Computed values

We ran CCSD(T)//ωB97X-D3(BJ) on the gas-phase dissociative ionization e⁻ + CH2=C=CH2 → CH2C≡CH⁺ + H + 2 e⁻ (parent molecule: allene) and found that its reaction threshold energy from thermochemistry at 0 K is 12.51 eV.
We ran PBE0-D3(BJ)//ωB97X-D3(BJ) on electron-impact cracking of InHFCl gas to InHCl⁺ + F + 2e⁻ (remark: not checked against measurements) and found that its reaction threshold energy from thermochemistry at 0 K is 12.03 eV.
When the gas-phase dissociative electron attachment e⁻ + GeCl3(dmae) → GeCl3 + dmae⁻ (dmae: 2-dimethylaminoethoxo) is calculated with PBE0-D3(BJ)//ωB97X-D3(BJ) (remark: not checked against measurements), the reaction threshold energy from thermochemistry at 0 K is 1.93 eV.
We ran B2GP-PLYP-D3(BJ)//ωB97X-D3(BJ) on the gas-phase EI fragmentation pathway SiH2(CO) + e⁻ → SiH(CO) + H⁺ + 2e⁻ (remark: not checked against measurements) and found that its reaction threshold energy from thermochemistry at 0 K is 16.49 eV.
We ran B2GP-PLYP-D3(BJ)//ωB97X-D3(BJ) on the gas-phase dissociative electron attachment e⁻ + CH2C≡CH → C2H⁻ + CH2 (parent molecule: propargyl radical) (remark: not checked against measurements) and found that its reaction threshold energy from thermochemistry at 0 K is 3.30 eV.
When the gas-phase ion-pair formation e⁻ + Se(vinyl)Cl → SeCl⁻ + C2H3⁺ + e⁻ is calculated with B2GP-PLYP-D3(BJ)//ωB97X-D3(BJ) (remark: not checked against measurements), the reaction threshold energy from thermochemistry at 0 K is 9.23 eV.
When the gas-phase dissociative electron attachment e⁻ + AlMe2Cl → AlMeCl + CH3⁻ is calculated with PBE0-D3(BJ)//ωB97X-D3(BJ) (remark: not checked against measurements), the reaction threshold energy from thermochemistry at 0 K is 3.47 eV.
When the gas-phase dissociative ionization e⁻ + SnH2(PMe3) → SnH(PMe3)⁺ + H + 2 e⁻ is calculated with ωB97M-V//ωB97X-D3(BJ) (remark: not checked against measurements), the reaction threshold energy from thermochemistry at 0 K is 8.57 eV.